Calculated properties

## titanium silicon carbide (P6$_{3}$/mmc), zinc replacing silicon
r²SCAN results
Zn Bader charge: -0.71 e
atomic magnetic moment of zinc: 0 μB
relaxation volume ΔV$_{rel}$: 3.2 Å^3
shortest Zn-Ti interatomic distance: 2.73 Å
shortest Zn-Si interatomic distance: 2.97 Å

## β-gallium oxide (C2/m), zinc replacing gallium paired with interstitial gallium, charge +2, on the Ga site with 4 O at 1.84 to 1.87 Å, atom: Zn with 4 O at 1.85 to 2.00 Å and 1 Ga at 2.45 Å, part of the defect
r²SCAN results
ground-state q$_{Bader}$(Zn): 1.25 e

## purple plague (Fm$\bar{3}$m), zinc replacing gold
r²SCAN results
Zn Bader charge: -2.53 e
atomic magnetic moment of zinc: 0 μB
relaxation volume ΔV$_{rel}$: -2.7 Å^3
shortest Zn-Al interatomic distance: 2.59 Å

## sphalerite zinc selenide, hydrogen in an interstitial position, charge +1, atom: Zn with 3 Se at 2.37 Å, 2.1 Å from the defect
r²SCAN results
ground-state q$_{Bader}$(Zn): 0.76 e
change in Zn Bader charge relative to the perfect crystal: -0.04 e

## hydroxylated wurtzite ZnO(0001), with 5.6 bridging OH per nm², surface Zn atom (bonded to 3 O, and to N of the adsorbate; 1.4 Å below the adsorbate-free surface's top heavy atom) beside intact adsorbed pyridine, coverage 0.92 per nm²
r²SCAN on r²SCAN+rVV10 geometries results
remark: the slab has an unscreened polarization field; a bond of the surface opens
Bader atomic charge q(Zn) in the electronic ground state: 1.27 e
net Bader charge of the core-ionized zinc atom, core-hole charge included: 1.85 e

## uncovered (0001) face of cobalt, Zn atom (bonded to 3 Co of the surface) of the adsorbed product of the step ZnEt* → Zn* + Et* (earlier: ZnEt2 dissociates at its bond to Et), areal coverage of 1.19 per square nanometer
r²SCAN on r²SCAN+rVV10 geometries results
remark: the product may have lower forms
Bader atomic charge q(Zn) in the electronic ground state: 0.08 e
net Bader charge of the core-ionized zinc atom, core-hole charge included: 0.23 e
Bader electron gain ΔN of the adsorbate in response to core ionization (overestimates the transferred charge): 0.84

## additional zinc atom in the amorphous MgSiO$_{3}$ matrix, charge: +2, configurational average over supercells
r²SCAN results
remark: a learned potential made the glass
atoms-in-molecules charge of Zn in the pre-migration state: 1.36 e
net spin moment at the initial site of the migration path: 0.0 μB
nearest-neighbor distance of Zn in the initial state of migration: 1.88 Å
deformation energy of the glass, initial site of the hop: 3.19 eV

## Cu2O (Pn-3m), Zn on Cu's site next to a vacancy of O, charge -1, atom: Zn with 1 O at 2.01 Å and 2 Cu at 2.44 to 2.58 Å, part of the defect
r²SCAN results
ground-state q$_{Bader}$(Zn): 0.39 e

## zinc-blende ZnS (F$\bar{4}$3m), chlorine replacing sulfur, q = +1
r²SCAN results
mean QTAIM charge q(Zn) of 4 atoms 2.6 Å from the centre of the defect: 0.96 e
mean QTAIM charge q(S) of 12 atoms 3.8 Å from the centre of the defect: -0.93 e

## bare C54-TiSi2(001), Zn atom (bonded to 2 C, and to 2 Si and 2 Ti of the surface) of intact adsorbed ZnMe2, coverage 0.64 per nm²
r²SCAN on r²SCAN+rVV10 geometries results
remark: the thin slab distorts; the surface is metastable, as it has a lower form
Bader atomic charge q(Zn) in the electronic ground state: 0.47 e
net Bader charge of the core-ionized zinc atom, core-hole charge included: 0.90 e
Bader electron gain ΔN of the adsorbate in response to core ionization (overestimates the transferred charge): 0.58

## Zn on Ta's site in amorphous Ta50N32O18, mean over sites
r²SCAN results
remark: a learned potential made the glass
net Bader charge of Zn: 0.32 e
V$_{Bader}$(Zn): 12.2 Å^3
local moment on the Zn atom: 0 μB
separation of the zinc atom from its closest neighbor: 2.06 Å

## an extra Zn atom in amorphous W36Si14N50, relaxed from the largest voids, mean over sites
r²SCAN results
remark: a learned potential made the glass
Bader charge of Zn at the saddle point of the lowest-barrier hop: 0.97 e
atomic volume of Zn from Bader analysis, saddle point of the easiest hop: 11.8 Å^3
Zn magnetic moment at the saddle point of the easiest hop: 0 μB
closest-atom distance from Zn at the transition state of the lowest-barrier diffusion hop: 2.01 Å

## Mo (Im-3m), cleavage through a sheet of Zn on Mo sites in the (100) plane, 2.52 Zn per nm² or 1 per 4 primitive cells of the plane, neutral cell, cut between atomic planes 1.58 Å apart, with Zn in the crystal before cleaving
r²SCAN results
remark: r2SCAN probably overstates the clean faces' magnetism
Zn Bader charge: -0.16 e
shortest Zn-Mo interatomic distance: 2.755 Å
out-of-plane expansion at the sheet: -0.03 Å

## an extra Zn atom in amorphous NbN, relaxed from the largest voids, mean over sites
r²SCAN results
remark: a learned potential made the glass
Bader charge of Zn at its equilibrium site: 0.33 e
Bader volume of Zn at its equilibrium site: 14.0 Å^3
local moment on the Zn atom at its resting site: 0 μB
d$_{NN}$ of Zn at its relaxed site: 2.14 Å